Task: estimate the r²SCAN result for SrSn₄ [Cmcm].
Answer: average Bader volume per Sr atom 19.8 Å3 and average Bader volume per Sn atom 31.3 Å3

Task: estimate the r²SCAN result for Ca₂RhCu [Amm2].
Answer: average Bader volume per Ca atom 15.3 Å3, average Bader volume per Rh atom 34.0 Å3 and average Bader volume per Cu atom 26.4 Å3

Task: estimate the r²SCAN result for SrYSi3 [Cmcm].
Answer: average Bader volume per Sr atom 18.4 Å3, average Bader volume per Y atom 17.5 Å3 and average Bader volume per Si atom 24.9 Å3

Task: estimate the r2SCAN+rVV10 result for V₂O₅ [P1].
Answer: average Bader volume per V atom 7.2 Å3 and average Bader volume per O atom 15.5 Å3

Q: What does r²SCAN give for CsNa₂Ca₂F₇ [I4/mmm]?
A: The average Bader volume per Cs atom is 33.5 Å3, the average Bader volume per Na atom is 8.1 Å3, the average Bader volume per Ca atom is 11.5 Å3 and the average Bader volume per F atom is 17.2 Å3.

Task: estimate the r²SCAN result for Zr₄Ir₃ [R3̄m].
Answer: average Bader volume per Zr atom 14.3 Å3 and average Bader volume per Ir atom 26.7 Å3

Task: estimate the r²SCAN result for Fe₅Co₃ [I4/mmm].
Answer: average Bader volume per Fe atom 11.1 Å3 and average Bader volume per Co atom 11.9 Å3

Task: estimate the r²SCAN result for NaPd₃H₂ [Cmmm].
Answer: average Bader volume per Na atom 7.9 Å3, average Bader volume per Pd atom 18.0 Å3 and average Bader volume per H atom 3.3 Å3

Task: estimate the r²SCAN result for Sc₄AlSnN [Cmcm].
Answer: average Bader volume per Sc atom 12.3 Å3, average Bader volume per Al atom 37.1 Å3, average Bader volume per Sn atom 40.2 Å3 and average Bader volume per N atom 14.0 Å3

Q: What does r²SCAN give for Co₃Ni₁₂Ga [P4/mmm]?
A: The average Bader volume per Co atom is 10.3 Å3, the average Bader volume per Ni atom is 10.8 Å3 and the average Bader volume per Ga atom is 10.9 Å3.

Task: estimate the r²SCAN result for Ti₄CBi₂N [P3̄m1].
Answer: average Bader volume per Ti atom 10.2 Å3, average Bader volume per C atom 14.8 Å3, average Bader volume per Bi atom 28.3 Å3 and average Bader volume per N atom 12.8 Å3

Task: estimate the r²SCAN result for YAuGe [P6̄2m].
Answer: average Bader volume per Y atom 15.3 Å3, average Bader volume per Au atom 24.5 Å3 and average Bader volume per Ge atom 21.4 Å3